Calculated properties

compound	symmetry	system	theory	lattice parameter along the a axis [angstrom]	unit cell dimension c [angstrom]	average nearest-neighbor distance at the 12-coordinate dopant site [angstrom]	relative change in volume per atom [%]
Al2Cu2Co	R3m	substitutional Si impurity at the Al site (next to 9 Al and 3 Co), substitution level 1/14	r2SCAN	2.680	30.79	2.645	-0.625